3C-SiC (F-43m), La on Si's site, charge -1
functional: DFT (PBEsol)
remark: from a small supercell, whose images affect the defect strongly
on-site IFC of La (isotropic): 19.0 eV/Å²

freestanding ZrO₂ membrane with (111) faces and 4 cation layers, derived from the monoclinic P21/c polymorph, bare
functional: LDA on r²SCAN+rVV10 geometries
remark: not checked against measurements
surface energy γ (mean of both faces): 1.52 J/m2
energy with respect to the bulk monoclinic (P21/c) phase: 587.9 meV per cation
absolute electrostatic potential energy difference between the vacuum regions on either side of the slab: 0.00 eV

Ta_Sc defect 0.2 Å beneath the Al/Sc-terminated (111) surface of Al₃Sc
functional: BEEF-vdW on rescaled rev-vdW-DF2 geometries
remark: the same calculation in rev-vdW-DF2 missed its lab check on pure metals
substitutional energy of Ta at the Sc site (μ_Ta and μ_Sc from the pure solids): 0.55 eV
ΔE_seg (this site minus the equivalent site at 4.9 Å depth): -0.31 eV

substitutional F at the O site in a-InGaZnO with In:Ga:Zn = 1:3:6, at an O site originally bonded to Ga at 1.79 Å, Zn at 1.90 Å, Zn at 2.00 Å
functional: DD-PBE0
remark: a learned potential made the glass; not checked against measurements; one site in one model; a lower form of another sort isn't counted
energy of reaction of ½F₂ with the oxygen vacancy of charge 0 to give a filled site of charge +1 (Fermi level at the bottom of the conduction band, negative if energetically favourable): -3.24 eV
energy of reaction of ½F₂ with the oxygen vacancy of charge +2 to give a filled site of charge +1 (Fermi level at the bottom of the conduction band, negative if energetically favourable): -3.96 eV

reactant complex of the gas-phase abstraction Ru(dmbd)(CO)3 + NH2 → Ru(CH3C(CH2)C(CH2)CH2)(CO)3 + NH3, doublet; dmbd: 2,3-dimethylbutadiene
functional: PBE0-D3(BJ)//ωB97X-D3(BJ)
remark: not checked against measurements
H − H(separated reactants) at 298 K: -13.2 kJ mol⁻¹

C₂H₅(a) → CH₃(a) + CH₂(a) on the molybdenum (110) surface
functional: optB88-vdW//rev-vdW-DF2
remark: the same calculation in rev-vdW-DF2 missed its lab check
barrier height from the adsorbed reactant to the transition state: 1.22 eV

β-silicon nitride, substitutional Sb on the Si site, net spin 1 μB at charge 0 and 0 μB at charge -1, in a metastable form at charge 0
functional: hybrid DFT (HSE06)
remark: it has rearranged away from the named sites; one charge is never the lowest (negative U); from an extrapolated curve; such barriers missed their lab check, and real ones can be far lower
E_b,p (classical, CC diagram, q = -1 before capture): 0.24 eV

α-cristobalite SiO2(101) with 4.9 single silanols per nm², surface O atom (bonded to H and Si, and to Zr of the adsorbate; donating an H bond to O; 0.1 Å below the adsorbate-free surface's top heavy atom) beside intact adsorbed ZrCl4, coverage 0.61 per nm²
functional: r²SCAN+rVV10
bond distance R(O–H): 0.98 Å
bond distance R(O–Si): 1.68 Å
substrate–adsorbate bond distance d(O–Zr): 2.33 Å
H-to-acceptor separation in the H bond donated to oxygen: 2.07 Å